First-principles data

With GGA-PBE, we obtain for AgZnGaAs2 (P2/m) a ΔEf of 0.1 eV atom⁻¹.
With GGA-PBEsol, we obtain for InGaZnO4 (R3m) a ΔEf of -1.7 eV atom⁻¹.
Calculations on tetragonal MnFeNi₂ (P4/mmm) with GGA-PBEsol yield a ΔEf of 0.0 eV atom⁻¹.
With GGA-PBE, we obtain for monoclinic CaZn₃O₄ (Cm) a ΔEf of -1.7 eV atom⁻¹.